antifluorite Be₂C, start: r²SCAN by G0W0@r2SCAN -> minimum direct G0W0 band gap (r2SCAN starting point) 5.55 eV, difference between the direct and fundamental band gaps (G0W0 from r2SCAN) 3.33 eV
trigonal BeB₂C₂ (#164) by G0W0@r2SCAN -> minimum direct G0W0 band gap (r2SCAN starting point) 2.56 eV, difference between the direct and fundamental band gaps (G0W0 from r2SCAN) 0.30 eV